DFT results

α-cristobalite SiO2(101) with 4.9 single silanols per nm², reaction O-GaMe2* + AcOH → O-GaMe(OAc)* + CH4 (co-reactant's ligand exchange; following O-H* + GaMe3 → O-GaMe2* + CH4; the grafted Ga is bonded to one O and one OH of the surface), 1.63 nm² cell by HSE06-D3(BJ)//r²SCAN+rVV10 -> computed thin-slab band gap with surface states for the starting surface 6.05 eV, top of the slab's occupied states referenced to vacuum before the step -7.37 eV, slab LUMO energy relative to vacuum before the reaction step -1.32 eV, computed band gap of the thin slab at the transition state (surface states included) 6.76 eV, computed gap between the highest occupied and lowest unoccupied levels of the reacted thin slab (surface states included, any gaseous product removed) 7.13 eV, highest occupied level of the slab relative to the vacuum level after the reaction and removal of any gaseous product -8.16 eV
elementary step PH2* + * → PH* + H* on Ni2Al3(10-11) with Al termination by rev-vdW-DF2 (remark: this method missed its lab check) -> activation energy from the adsorbed reactant 0.85 eV
shorted Hf0.5Zr0.5O2-based FeCAP (Pca21 phase, (111) orientation) with Ir(111) electrodes, 6 cation planes thick, ordered alloy, fcc Ir strained to fit the film, abrupt single-domain model, polarization counted from cubic fluorite, with 1/2 N added for each outermost cation at its top interface, polarized toward the top interface by PBEsol on r²SCAN+rVV10 geometries (remark: not checked against measurements; includes any change in the interface's reconstruction) -> excess-N formation energy E_f relative to the stoichiometric interface (μ_N from N2 at 0 K, uncorrected) 0.08 eV per N added
rutile tin dioxide, Al-N pair (Al_{Sn}–N_{O}), charge +4, C1 symmetry, local vibrational mode: the 2nd highest of 6 found about its light atoms, an asymmetric O-N-O stretch by r²SCAN (remark: its lab check passed, but had no case like this; the defect has a further local mode, which wasn't calculated) -> harmonic ¹⁴N → ¹⁵N isotope shift for the defect N atom -25.6 cm-1, harmonic wavenumber shift Δν for ¹⁸O-for-¹⁶O substitution at one oxygen atom 1.27 Å from the defect's nitrogen -16.6 cm-1